Computed values

r2SCAN+U gives triclinic ordered W0.5Mo0.5O3 (P-1) a bulk modulus K of 38 GPa.
HSE06 gives tetragonal SrSe3 (P-421m) (temperature: 300) a maximum directional lattice thermal conductivity κ_lat at T = 300 K (BTE with HSE06 force constants) of 0.82 W/m·K, an isotopically pure mean κL at 300 K (HSE06, BTE) of 0.81 W/m·K, a relative contribution of four-phonon processes to the scattering of heat-carrying modes at 300 K, from the Boltzmann transport equation with HSE06 of 10.4 %, a phonon mean free path at 50% cumulative lattice thermal conductivity at 300 K (BTE, HSE06) of 7.0 nm, a lattice contribution to the a-axis thermal conductivity at 300 K (HSE06 + BTE) of 0.82 W/m·K and a κph,b (300 K, HSE06 BTE) of 0.82 W/m·K.